Simulation summary

When CaAsP2 in P-1 (elements: metals) is calculated with r2SCAN, the energy cost of the most favourable interchange of two atoms of different species is 2.11 eV.
When a (010)-oriented surface of Zr3CSb in Cmcm is calculated with r2SCAN, the surface energy is 1.45 J/m^2.
When Ba5(BO3)3(CN) in C2221 is calculated with r2SCAN+U ΔSCF, scaled to measurement, the estimated lowest 4f→5d absorption energy of Ce³⁺ is 2.80 eV.
We ran r2SCAN on HfVP in Pnma and found that its B0 is 195 GPa.
When Ca2NbO4Br in Pbcm is calculated with DD-r2SCANH with spin-orbit coupling, the bandgap difference (lowest direct − fundamental, DD-r2SCANH) is 0.00 eV.
When AgCd2GaTe4 in I-4 is calculated with HSE06, the theoretical smallest valence-to-conduction band separation at the same k-point is 1.24 eV.
When Ag2AlBSe4 in I-4 is calculated with HSE06, the Nv*K* for holes (HSE06) is 2.7, the smallest principal hole effective mass (HSE06) is 0.80 m_e, the HSE06 hole effective mass along the heaviest direction is 0.89 m_e, the min[E_VB1(k) − E_VB2(k)] for the top two valence bands near the VBM (HSE06) is 0.26 eV, the assured hole Fermi surface complexity factor (HSE06) is 1.2 and the assured valence-band density of states effective mass at the HSE06 level is 0.81 m_e.
When luzonite-type InGa3P4 in P-43m is calculated with DD-RSH-CAM with spin-orbit coupling, the theoretical band gap Eg is 2.11 eV.
When TlPt2Se3 in P-3m1 is calculated with r2SCAN+rVV10, the volume is 23.0 Å^3/atom.
We ran DD-r2SCANH with spin-orbit coupling on K4Sn3Se8 in Ccce and found that its theoretical band gap Eg is 2.93 eV.
We ran HSE06 on Al7VW12O48 in P1 and found that its theoretical smallest valence-to-conduction band separation at the same k-point is 3.13 eV.
We ran a learned potential, on slabs that it relaxed and DFT didn't on monoclinic HfO2 and found that its average surface energy of the equilibrium crystal shape from slabs relaxed with a machine-learned potential rather than DFT is 1.57 J/m^2, its area fraction of the dominant facet family in the Wulff shape (MLIP-relaxed slabs, no DFT relaxation) is 48 %, its equilibrium morphology flatness from MLFF-optimised slabs without DFT re-optimisation is 1.1, its equilibrium crystal shape (ECS) elongation from MLFF-relaxed slabs without DFT relaxation is 1.05 and its ECS sphericity from MLFF-relaxed slabs without DFT relaxation is 0.893.
When AgIn3As2S2 in P-4m2 is calculated with HSE06+D3, the volume is 25.5 Å^3/atom.
When rock-salt ZrB in Fm-3m (no spin) is calculated with r2SCAN, the ΔEf is -0.44 eV atom⁻¹.
We ran r2SCAN on MgGaAlO4 in Imma and found that its theoretical smallest valence-to-conduction band separation at the same k-point is 4.20 eV.
We ran r2SCAN, against HSE06's band edges on S-site N (N_S) in rock salt MgS in Fm-3m and found that its donor CTL below the CB minimum is 3.04 eV, its acceptor level above the VBM is 0.76 eV and its depth of the defect's deepest level from the nearer band edge is 0.76 eV.
When a neutral vacancy on the O sublattice (V_O) in RbLaO2 in R-3m is calculated with r2SCAN, the net magnetic moment of the vacancy supercell relative to the pristine supercell is 0.00 μ_B.
We ran the study of a defect (r2SCAN+rVV10, against HSE06's band edges) on a H interstitial defect (H_i) in monoclinic GeP and found that its ΔHf of the defect at EF = E_VBM + Eg/2 in its most favorable growth limit is 1.55 eV.
When Hf3GeO8 in I-42m is calculated with G0W0 with the Bethe-Salpeter equation (from r2SCAN) (remark: estimated for the indirect exciton, with the direct one at 6.39 eV), the theoretical optical band gap (G0W0-BSE) is 6.18 eV.
When BaMn2P2 in I4/mmm is calculated with r2SCAN, the shear modulus G is 36 GPa and the E-modulus is 89 GPa.
We ran r2SCAN on CaTi2Ir2 in I4/mmm and found that its net magnetic moment μ is 0.00 Bohr magnetons per atom.
We ran r2SCANh on BaGaN in Cmcm and found that its net magnetic moment μ is 0.00 Bohr magnetons per atom.
When SrEr2Se4 in Pnma is calculated with r2SCAN+rVV10 (remark: 4f moments left out), the net magnetic moment μ is 0.00 Bohr magnetons per atom.
When HgZn3O4 in Pmn21 is calculated with HSE06, the theoretical smallest valence-to-conduction band separation at the same k-point is 1.27 eV, the theoretical electronic band gap Eg with SOC included is 1.25 eV, the crystallographic density Dx is 7.27 g/cm3 and the ΔE vs. competing phases is 55 meV/atom.
We ran r2SCAN on a (116)-oriented surface of Nb4W5 in I4/mmm and found that its surface energy is 3.27 J/m^2.
We ran HSE06 on Ba16WGe16Si15 in R3 and found that its theoretical band gap Eg is 0.59 eV.
We ran r2SCAN+rVV10 on CsTbMgTe3 in Cmcm and found that its crystallographic density Dx is 5.21 g/cm3 and its ΔE vs. competing phases is -9 meV/atom.
We ran r2SCANh on Ba8Cr7SbF40 in P1 and found that its volume is 14.2 Å^3/atom.
We ran HSE06 on LiSiB in P63mc and found that its volume is 10.2 Å^3/atom.
When K2SiAs2 in Ibam is calculated with r2SCAN+rVV10, the B0 is 26 GPa.
When Ag16Cd7MoSi8O32 in P1 is calculated with r2SCAN, the B0 is 86 GPa.
When the (110) surface of Ag2CdGeTe4 in I-4 is calculated with r2SCAN+rVV10, the surface energy is 0.50 J/m^2.